1. hexagonal carborundum [P6̄m2]: GFN1-xTB (tight binding) lowest optical phonon at the zone centre (negative if imaginary) 13.39 cm⁻¹
2. LiMgBi [P4/nmm]: optB88-vdW lowest optical phonon at the zone centre (negative if imaginary) 50.72 cm⁻¹
3. carbon, freestanding sheet, both in-plane lattice constants changed by -1.2%: AIREBO (force field) lowest optical phonon at the zone centre (negative if imaginary) 507.9 cm⁻¹
4. orthorhombic Co₄Pd intermetallic [Cmcm]: SevenNet-l3i5 (machine-learned potential) lowest optical phonon at the zone centre (negative if imaginary) 104.6 cm⁻¹
5. hexagonal ordered LaCl₁.₅Br₁.₅ [P6̄]: PET-MAD-S 1.6 (machine-learned potential) lowest optical phonon at the zone centre (negative if imaginary) 77.91 cm⁻¹
6. SiO2 [C2]: DFT-PBEsol lowest optical phonon at the zone centre (negative if imaginary) 48.50 cm⁻¹, mean electronic relative permittivity 2.051, long-wavelength refractive index (mean over directions) 1.432 [experiment: SiO2 (amorphous): electronic permittivity 2.13 (293 K, square of refractive index), refractive index 1.46 (infrared)]
7. trigonal lead platinum sulfide (PbPtS₄) [P3̄m1], same cell size and shape as SnPtS₄: optB88-vdW lowest optical phonon at the zone centre (negative if imaginary) 27.90 cm⁻¹
8. TaNb3AsP3 [Pmm2]: MACE-MPA-0 (machine-learned potential) lowest optical phonon at the zone centre (negative if imaginary) 79.15 cm⁻¹
9. Ac2ZnSn [Fm-3m], -0.5% biaxial strain in the (001) plane: DFT-r2SCAN lowest optical phonon at the zone centre (negative if imaginary) 81.25 cm⁻¹
10. monoclinic HfSSe [C2/m], pressure: 1.5 GPa: rev-vdW-DF2 lowest optical phonon at the zone centre (negative if imaginary) 58.02 cm⁻¹
11. trigonal Au₃TlNI [P3m1]: PET-OMAD-S (machine-learned potential) lowest optical phonon at the zone centre (negative if imaginary) 23.92 cm⁻¹
12. rhombohedral aluminum(III) oxide [R3m]: rigid-ion Morse (force field) lowest optical phonon at the zone centre (negative if imaginary) 200.3 cm⁻¹
13. Ga2SiTe [P3m1]: PBE+D4 lowest optical phonon at the zone centre (negative if imaginary) 39.19 cm⁻¹
14. orthorhombic WTeO₃Se₃ [Cmm2]: PET-OMAD-S (machine-learned potential) lowest optical phonon at the zone centre (negative if imaginary) -121.8 cm⁻¹
15. tetragonal Ge₂CO₂ [I4̄m2], biaxially strained by -2.4% in the (001) plane: PBE+D3(BJ) lowest optical phonon at the zone centre (negative if imaginary) 163.6 cm⁻¹, mean electronic relative permittivity 4.750
16. rhombohedral IrCuCd₄Al₂ intermetallic [R3m]: SevenNet-l3i5 (machine-learned potential) lowest optical phonon at the zone centre (negative if imaginary) -26.68 cm⁻¹